Computed values

With DFT-HSE06, we obtain for LaSiTe₃ (space group P2₁/c) a calculated least direct gap of 2.23 eV, a calculated band gap with spin-orbit coupling of 1.79 eV and a calculated least direct gap with spin-orbit coupling of 2.04 eV. Calculations on Zn₂PAt (space group I4̄2d) with r2SCAN+rVV10 yield a mean Bader basin volume (Zn) of 16.9 Å³, a mean Bader basin volume (P) of 27.1 Å³ and a mean Bader basin volume (At) of 44.2 Å³.